{"compound": "Sr3WN4", "space_group": "Pmn21", "system": "W vacancy, in the growth that favours it most", "method": "r2SCAN with HSE06 band edges", "formation energy with Fermi level at valence band top (charge -3) [eV]": 12.21}
{"compound": "monoclinic Hf₂TeS₆", "space_group": "C2/m", "system": "promethium dopant on a tellurium site (Pm_Te), in the growth that favours it most", "method": "r2SCAN+rVV10 with HSE06 band edges", "remark": "further charges may be stable", "formation energy with Fermi level at valence band top (charge +1) [eV]": 0.88, "formation energy with Fermi level at valence band top (charge -1) [eV]": 1.41}
{"compound": "Ag2Al2TeS3", "space_group": "C2", "system": "Te on S's site, site 4c at 0.25 0.29 0.7", "method": "r2SCAN with HSE06 band edges", "transition level above valence band (+1/0) [eV]": 0.51, "transition level below conduction band (+1/0) [eV]": 2.09}
{"compound": "monoclinic As₂SeS₂", "space_group": "P2₁/c", "system": "fluorine dopant on a selenium site (F_Se)", "method": "r2SCAN+rVV10 with HSE06 band edges", "transition level above valence band (+1/0) [eV]": 1.02, "transition level below conduction band (+1/0) [eV]": 0.77, "transition level above valence band (0/-1) [eV]": 1.28, "transition level below conduction band (0/-1) [eV]": 0.51}
{"compound": "orthorhombic ScGe", "space_group": "Cmcm", "system": "dilute boron dopant on a germanium site (B_Ge)", "method": "r2SCAN", "remark": "with a chemical potential of -0.61 eV for the replaced atom", "heat of solution from its element [eV]": 0.68}
{"compound": "NiMnSe2", "space_group": "P-3m1", "system": "(10-12) surface, ending in Se over NiMn, from the bulk band edges", "method": "r2SCAN", "ionization energy [eV]": 4.84}
{"compound": "orthorhombic MnSn₂NbO₈(010) slab", "space_group": "Cmmm", "system": "terminated by 2 O over MnSn₂NbO₄, from the bulk band edges", "method": "r2SCAN+U", "ionization energy [eV]": 7.11}
{"compound": "monoclinic Cd₃Tl₂Sb₃(20-1) slab", "space_group": "C2/m", "system": "terminated by Tl over Cd", "method": "r2SCAN+rVV10", "tensile surface stress averaged over directions [N/m]": 0.7}
{"compound": "monoclinic TiSn₉O₂₀(010) slab", "space_group": "C2/m", "system": "terminated by 5 O over TiSn₉O₁₀", "method": "r2SCAN", "surface energy [J/m2]": 1.32}
{"compound": "cubic Fe₃Ir(111) slab", "space_group": "Fm-3m", "system": "terminated by Fe over Ir and, on the other side, terminated by Fe over Fe and Ir", "method": "r2SCAN", "mean surface energy [J/m²]": 2.59, "mean tensile surface stress averaged over directions [N/m]": -0.1}
{"compound": "orthorhombic Sc₃IrC₄", "space_group": "Immm", "system": "neutral scandium vacancy (V_Sc), site 2a at 0 0 0, Sc-rich", "method": "r2SCAN", "unrelaxed formation energy [eV]": 4.46, "change of net moment [μB]": 0.0}
{"compound": "M-type GdTaO₄(010) slab", "system": "terminated by 2 O over Gd, from the bulk band edges", "method": "r2SCAN", "ionization energy [eV]": 7.69}